First-principles data

r2SCAN gives Fe3PbSi2 in P-6m2 an E_f of 0.18 eV atom⁻¹.
r2SCAN gives LiHTe in Ama2 an atomic volume of 23.5 A^3/atom.